* the reaction AlH(CH3)Cl* → AlHCl* + CH3* on Al/Cu-terminated θ-CuAl2(101): optB88-vdW//rev-vdW-DF2 (remark: this method puts whole depositions too far uphill) ΔE_rxn (species adsorbed separately) 0.19 eV
* CoCp(CO)2/Si₂Cl₆/H₂ thermal ALD process for CoSi₂ on Co/Si-terminated CoSi₂(110), doses: 10 Pa for 2 s then 100 Pa for 10 s then 100 Pa for 10 s, with 5 s purges: a mean-field microkinetic model on RPBE//rev-vdW-DF2 (worse than guessing on published processes) (remark: this model missed its lab check; the precursor already loosens a ligand as it lands; the model has no sink for the precursor's carbon, so any that stays limits growth; self-limited growth, off the film's composition) net growth per cycle (GPC) of Co at 400 °C 1.4 atoms/nm², net growth per cycle (GPC) of Si at 400 °C 0.00 atoms/nm²
* MFM capacitor at V = 0 (film: Pca21 HfO₂ (001), both electrodes: Mo (110)), 8 cation planes thick, bcc Mo strained to fit the film, abrupt single-domain model, polarization counted from cubic fluorite, with 1/2 N added for each outermost cation at its top interface, at the bottom electrode: r²SCAN+rVV10 (remark: this method missed its lab check; includes any change in the interface's bonding) ΔφBn on switching P from pointing toward the electrode to pointing away from it -0.47 eV, effective screening length of the electrodes -0.037 Å
* rhombohedral lanthanum aluminum oxide, silver interstitial (Agᵢ), lowest-energy structure on the migration pathway: r²SCAN (remark: rough, as the host's stress is far from linear; depends on the cell's size; not checked against measurements) charge-state +2 relaxation volume, Fermi level pinned to the valence band edge 23.8 Å³, relaxation volume of the defect with charge +2, electron chemical potential at the CBM 21.9 Å³